{"formula": "Gd4O2N3H", "sg": "R3m", "xc": "r2SCAN", "formation energy [eV/atom]": -2.15}
{"formula": "Li₃Sc(BO₃)₂", "sg": "P2₁/c", "xc": "r2SCAN", "formation energy [eV/atom]": -2.79}
{"formula": "NaMnO₂ (sodium manganese dioxide)", "sg": "P2₁/c", "xc": "PBE", "formation energy [eV/atom]": -1.67}
{"formula": "CoNi₂B₂ (cobalt nickel boride)", "sg": "C2/m", "xc": "r2SCAN", "formation energy [eV/atom]": -0.27}
{"formula": "ZnHfO₃ (zinc hafnium oxide)", "sg": "R3c", "xc": "r2SCANh", "formation energy [eV/atom]": -2.90}
{"formula": "Na₄CuNi₃O₈ (sodium copper nickel oxide)", "sg": "C2/m", "xc": "r2SCAN+U", "formation energy [eV/atom]": -1.31}
{"formula": "RbPb2ClF4", "sg": "Amm2", "xc": "HSEsol", "formation energy [eV/atom]": -2.28}
{"formula": "Rb2Cr3O6", "sg": "P-31m", "xc": "PBE+U", "formation energy [eV/atom]": -2.07}
{"formula": "Hf3Ga2", "sg": "P4/mbm", "xc": "r2SCAN", "formation energy [eV/atom]": -0.52}
{"formula": "Sm3GaO6", "sg": "Cmc21", "xc": "HSE06", "formation energy [eV/atom]": -3.21}
{"formula": "Li₂GaAlO₄ (lithium gallium aluminum oxide)", "sg": "R3m", "xc": "r2SCAN", "formation energy [eV/atom]": -2.52}
{"formula": "RuP4", "sg": "C2/c", "xc": "r2SCAN", "formation energy [eV/atom]": -0.48}
{"formula": "PbBiO₂F", "sg": "Cm", "xc": "r2SCAN", "formation energy [eV/atom]": -1.66}
{"formula": "Ba-Sn compound Ba₂Sn", "sg": "P6₃/mmc", "xc": "r2SCAN", "formation energy [eV/atom]": -0.72}
{"formula": "Gd3Tm3AuBi2", "sg": "P-62m", "xc": "r2SCAN", "formation energy [eV/atom]": -0.80}
{"formula": "LaBiBr₆ (lanthanum bismuth bromide)", "sg": "R3", "xc": "PBE", "formation energy [eV/atom]": -1.39}